formula & space group & system & experimental value & functional & remark & result \\
\hline
Ni$_2$Pt & No. 164 & (10$\bar{1}$1) surface plane, d$_{slab}$ = 8.5 Å & - & GGA-PBE & doubtful: it includes the strain energy of another functional's geometry & surface energy 2.37 J/m² \\
Al$_2$AsP & No. 115 & - & - & GGA-PBE & doubtful: it includes the strain energy of another functional's geometry & energy of mixing from AlP and AlAs in the F-43m structure 8.167 meV/atom \\
rock-salt PbSe & Fm-3m & neutral Pb vacancy, 32-atom cell & undoped PbSe (rocksalt, Fm-3m): band gap = 0.26 eV (direct) & SCAN & doubtful: the moment doesn't fit the electron count, so bands are partly filled on this k-mesh & theoretical widest gap near the Fermi level 0.588 eV; theoretical gap between filled and empty levels 0.000 eV \\
IrRuO$_4$ & No. 65 & (010) surface plane, d$_{slab}$ = 12.6 Å & - & r²SCAN & - & work function 6.09 eV \\
IrPt2PdSi4 & Pm & Al substituting for Si (site 4 of 4), 6.25% Al & - & GGA-PBE & - & density of states within about 0.4 eV of the Fermi level 0.237 states/eV per atom \\
ZrSeTe & No. 156 & - & - & PBE+D3(BJ) & - & density of states within about 0.2 eV of the Fermi level 0.266 states/eV per atom \\
θ-CuAl$_2$ & - & Pt$_\text{Cu}$ center, 1 out of 8 & - & GGA-PBE & - & density of states within about 0.4 eV of the Fermi level 0.355 states/eV per atom \\
zinc blende boron phosphide & No. 216 & (110) surface plane, d$_{slab}$ = 6.4 Å & - & GGA-PBEsol & - & surface energy 2.19 J/m² \\